First-principles data

* cation-codoped polar orthorhombic HfO2 containing Sr (3.12% of cation sites) and Ta (6.25% of cation sites), fully relaxed, one Hf29Ta2SrO64 SQS, uniform shift-across (SA) switching path through Pbcm, O passing through the cation planes: HSE06 on r²SCAN+rVV10 geometries (remark: not checked against measurements) switching barrier 186.5 meV per formula unit
* WCl5 on non-crystalline Al2O3 with 7.2 F per nm², non-dissociative adsorption, θ = 0.90 nm⁻²: r²SCAN+rVV10 (remark: partly dissociated, with a bond stretched by over 18%; one small patch, and a learned potential made the glass; the surface is metastable, as it has a lower form; a bond of the surface opens) net Bader charge on the adsorbate -0.56 e, vacuum level shift on adsorption -0.03 eV, magnitude of the adsorbate's Hirshfeld spin moment 1.00 μB
* zircon-type HfSiO4, boron–lanthanum complex (B(Si)–La(Hf)), lowest-energy structure taken separately for each charge: DFT-r2SCAN (remark: the supercell may bias an open shell's anisotropy; not checked against measurements) lowest principal value of the elastic dipole (positive if it expands the crystal) (charge -1, Fermi level at the valence band top) 14.7 eV, middle principal value of the elastic dipole (positive if it expands the crystal) (charge -1, Fermi level at the valence band top) 16.0 eV, highest principal value of the elastic dipole (positive if it expands the crystal) (charge -1, Fermi level at the valence band top) 17.9 eV
* Ta(110) with 0.8×10¹⁴ cm⁻² Cl adsorbed on the terrace, etch step *TaOCl + *Cl → TaOCl2(g) (the Ta is an adatom, and takes Cl from the terrace), surface unit cell of 1.23 nm²: r²SCAN+rVV10 (remark: the open-shell product is less sure) zero-point correction to the reaction energy (to the separated products) -0.03 eV
* vapour-phase abstraction Al(CH3CH(CH3)O)(CH3)2 + H → Al(CH3CH(CH2)O)(CH3)2 + H2: transition-state theory with Eckart tunneling on r²SCAN-D4//ωB97X-D3(BJ) log10 of the rate constant in cm³ molecule⁻¹ s⁻¹ (100 °C, high-pressure limit) -12.6, log10 of the rate constant in cm³ molecule⁻¹ s⁻¹ (200 °C, high-pressure limit) -12.4, log10 of the rate constant in cm³ molecule⁻¹ s⁻¹ (300 °C, high-pressure limit) -12.2, log10 of the rate constant in cm³ molecule⁻¹ s⁻¹ (400 °C, high-pressure limit) -12.0
* α-cristobalite SiO2(101) slab bearing 4.9 single silanols (≡Si-OH) per square nanometer of surface, band of the torsion of OH bonded to Si (one mode per cell) at the reacting site before the step Zn-O-H* + Hf(NMe2)4 → Zn-O-Hf(NMe2)3* + HNMe2 (earlier: ZnMe2 binds at O-H and loses Me as CH4, then H2O replaces the grafted group's Me with OH, releasing CH4), 1.6 nm² supercell: DFT-PBEsol (remark: not checked against measurements) infrared intensity (per cell, field normal to the surface) 30 km/mol
* zinc-blende CdTe (F-43m), vacancy of Cd next to interstitial H, charge +1, Cs symmetry, local vibrational mode: the 2nd highest of 3 found about its light atoms, a bend or wag of H across its bond to Te: HSE06 at r²SCAN's lattice harmonic wavenumber (64-site cell, one k-point) 412 cm-1
* gas-phase ion-pair formation e⁻ + SbMe2(NHtBu) → SbMe(NHtBu)⁺ + CH3⁻ + e⁻: r²SCAN-D4//ωB97X-D3(BJ) (remark: not checked against measurements) thermochemical threshold energy at 0 K 8.67 eV
* an Al dangling bond (backed by three N) with Zn in place of the Al near the interface of Si3N4 on the polar faces of Al0.25Ga0.75N, 0.7 Å into the Al0.25Ga0.75N from interface 1, the metal face, (0001), of Al0.25Ga0.75N against Si3N4: HISS (remark: one site in one model; one charge is only metastable; the same calculation in HSE06 missed its lab check) transition level above valence band of Al0.25Ga0.75N (0/-1) 4.76 eV, transition level above valence band of Al0.25Ga0.75N (-1/-2) 5.36 eV
* AlAs (F-43m) at a substitutional Mg doping level of 6.8×10²⁰ cm⁻³ (Al-site dopant fraction x = 3.12%), neutral dopants in a periodic supercell, undoped r2SCAN lattice parameters, without SOC: DFT-r2SCAN (remark: not checked against measurements) dopant scattering potential for holes (rms matrix element times cell volume, between states 0.55 Å⁻¹ apart and 0.17 eV from the band edge) 58 eV Å³
* TaN (P-62m), La migration by the vacancy mechanism, on Ta's site, paired with a vacancy of Ta: DFT-r2SCAN (remark: not checked against measurements; a structure wasn't relaxed in its final electronic state; activation energies built on it missed their lab check) migration barrier (along [001]) 5.31 eV, upper bound on the migration barrier (in all three dimensions) 5.65 eV, top of the highest hop in which the guest moves (above the lowest guest-vacancy pair) 4.87 eV
* TaSi2 (P6222, no. 180), diffusion of interstitial phosphorus, via a kick-out step in which P replaces a lattice Si atom: DFT-r2SCAN (remark: not checked against measurements) migration barrier for diffusion along [001] (without zero-point energy) 0.80 eV, migration barrier for diffusion along [001] (with zero-point energy) 0.78 eV
* product complex of the gas-phase protolysis Mo(CH2CHCH2)Cp(CO)2 + HBr → MoCpBr(CO)2 + CH3CHCH2, S = 0: ωB97X-D3(BJ) entropy at 298 K and 1 bar relative to the separated reactants -143.1 J/(mol K), total Hirshfeld charge on the first reactant's atoms 0.26 e
* aqueous cleavage of the In-O bond of In(OH)2(H2O)-OZn(OH)(H2O)2 (a cluster model of an oxide of In, Ga, Zn or Sn, such as IGZO or ITO) by H2O2 (keeping its O-O bond), 3 extra explicit H2O, [etchant] = 1 M, incoming ligand coordinates to the metal first: ωB97M-V/C-PCM//B3LYP-D4 (remark: this method missed its lab check; includes the metal's uptake of water; the metal may hold too few waters; forms with a further bridge, which can be much lower, were left out) Gibbs energy of the reactant complex relative to the separated reactants (25 °C) -22.7 kJ/mol, Gibbs energy of the first transition state relative to the separated reactants (In-O forms, 25 °C) -17.2 kJ/mol, Gibbs energy of the first intermediate relative to the separated reactants (with the bond whole and a new group other than water on the metal, 25 °C) -26.3 kJ/mol, Gibbs energy of the second intermediate relative to the separated reactants (with the bond whole and a new group other than water on the metal, 25 °C) -25.4 kJ/mol, Gibbs energy of the third transition state relative to the separated reactants (In-O breaks, 25 °C) 1.4 kJ/mol, Gibbs energy of the product complex relative to the separated reactants (25 °C) -14.5 kJ/mol
* WC (P-6m2, no. 187), WC-type, (10-10)[0001] shear, other stress components relaxed: DFT-r2SCAN stiffness of the softest long-wavelength acoustic wave (at 14% shear strain) 47.2 GPa
* otherwise clean GaN(10-10), with one Al atom in the nearest like top site that isn't bonded to the site, reaction NH3(g) + CH3* → NH2* + CH4(g) (exchange with a surface group; the molecule's H atom bonds to the surface group's C atom, and the rest of the molecule stays on the surface) at a surface Ga atom, a neighbouring N bears H, 1.32 nm² cell: HSE06-D3(BJ)//r²SCAN+rVV10 (remark: not checked against measurements; includes a rearrangement after desorption) desorption energy of the gaseous product -0.07 eV
* reaction MoO2(acac)2* → MoO2(CH3C(O)CHC(CH2)O)(acac)* + H* on Mo(321) precovered with 9.0 NH per nm², 1.67 nm² cell, acac: acetylacetonate: r²SCAN+rVV10//rev-vdW-DF2 (remark: the same calculation in rev-vdW-DF2 missed its lab check on clean surfaces' barriers; the layer rearranges into a higher form than its reference, and a lower one may exist; the search may have missed a lower arrangement of the layer; the clean surface was searched harder than the layer; it binds differently on the clean surface) energy of the transition state less that on the clean surface, both relative to the gas 3.72 eV
* amorphous In-Ga-Zn oxide (In:Ga:Zn = 3:2:1), In atom (bonded to 5 O at 2.00 to 2.32 Å), defect-free, quenched sample 5: LAK on r²SCAN geometries (remark: such values missed their lab check, which had only other elements; a learned potential made the glass) quadrupole coupling C_Q of ¹¹⁵In -291 MHz
* cubic SrTiO3, silver-on-titanium substitution (Ag(Ti)): DFT-HSE06 emission width at 300 K (electron capture at charge -1) 0.74 eV
* baddeleyite (ZrO2), cobalt-on-zirconium substitution (Co(Zr)), charge 0, spin 5/2, about C1 symmetry, nucleus: Co with 6 O at 1.84 to 2.15 Å, part of the defect and with the most spin: PBEsol on HSE06 geometries (remark: transition-metal guests' couplings missed their lab check; the orbital term is left out, and may be large) isotropic ⁵⁹Co hyperfine coupling a -104 MHz, axial ⁵⁹Co hyperfine coupling b (A∥ = a + 2b) 15.5 MHz
* cubic Y2O3 (Ia-3), Ca on Y's site next to N on O's site, charge -1, spin 1/2, on the Y site with 6 O at a mean 2.28 Å, about C1 symmetry, nucleus: O with 3 Y at 2.21 to 2.27 Å and 1 Ca at 2.38 Å, 3.05 Å from the atom with the most spin: DFT-HSE06 net p spin on the atom (in its PAW sphere) 0.013 electrons
* Ti3SiC2 (P63/mmc, no. 194), germanium-on-titanium substitution (Ge(Ti)), most favorable crystallographically distinct site: optB86b-vdW on r²SCAN geometries (remark: not checked against measurements) solution energy (against bulk Ge and bulk Ti) 4.68 eV
* breaking of the Ta-O bond in a cluster model of Ta2O5, TaO(OH)2-OTaO(OH)2, on reaction with H3PO4 in the aqueous phase, 6 extra explicit H2O, [etchant] = 1 M, incoming ligand coordinates to the metal first: r²SCAN-D4/SMD//B3LYP-D4 (remark: this method missed its lab check; includes the metal's uptake of water; the metal may hold too few waters; forms with a further bridge, which can be much lower, were left out) Gibbs energy of the reactant complex relative to the separated reactants (25 °C) -116.9 kJ/mol, Gibbs energy of the first transition state relative to the separated reactants (Ta-O forms, 25 °C) -76.8 kJ/mol, Gibbs energy of the first intermediate relative to the separated reactants (with the bond whole and a new group other than water on the metal, 25 °C) -137.2 kJ/mol, Gibbs energy of the second intermediate relative to the separated reactants (with the bond whole and a new group other than water on the metal, 25 °C) -104.6 kJ/mol, Gibbs energy of the third intermediate relative to the separated reactants (with the bond whole and a new group other than water on the metal, 25 °C) -85.1 kJ/mol, Gibbs energy of the fourth transition state relative to the separated reactants (Ta-O breaks, 25 °C) -72.8 kJ/mol
* Ta2N (P-31m, no. 162), cadmium interstitial defect (Cd(i)): DFT-r2SCAN Bader charge of Cd -0.94 e, magnetic moment of Cd 0 μB, relaxation volume 24.5 Å³, shortest Cd-Ta distance 2.45 Å, shortest Cd-N distance 3.17 Å